crystal & symmetry & case & method & result \\
\hline
Ti4GaC2As & P-6m2, No. 187 & - & DFT (PBEsol) & density of states N(E) averaged over approximately EF ± 0.2 eV 0.554 states/eV per atom; VRH shear modulus G 85.17 GPa; VRH-averaged elastic modulus E 217.3 GPa; c11 247.4 GPa; c12 137.3 GPa; c13 101.0 GPa \\
CaPd2Zn2 & I4/mmm & (100) surface, 8.2 Å film & r2SCAN+D3(BJ)-ATM & density of states N(E) averaged over approximately EF ± 0.2 eV 0.357 states/eV per atom \\